* am-HfO2 with a surface OH concentration of 6.7 per nm², surface O atom (bonded to 3 Hf, and to B of the adsorbate; 3.6 Å below the adsorbate-free surface's top heavy atom) beside intact adsorbed BH3, coverage 0.84 per nm²: r2SCAN ΔSCF on r2SCAN+rVV10 geometries (remark: its lab check passed, but had no case like this; one small patch, and a learned potential made the glass) BE(O 1s) relative to E_vac of the surface prior to adsorption (single-line experimental calibration) 535.83 eV, O 1s binding energy shift relative to the substrate peak 1.48 eV, initial-state component of the O 1s binding energy shift with respect to the substrate line 1.08 eV, final-state (screening) contribution to the O 1s binding energy shift from the substrate line 0.40 eV